{"compound": "Ba2BiO6Sc", "space_group": "R-3", "system": "-1% biaxial strain in the (0001) plane", "method": "DFT (PBEsol)", "remark": "without LO-TO splitting", "top zone-centre optical mode [cm⁻¹]": 716}
{"compound": "LaO2TeY", "space_group": "I4mm", "method": "PET-OMat-S (machine-learned potential)", "remark": "without LO-TO splitting", "top zone-centre optical mode [cm⁻¹]": 449}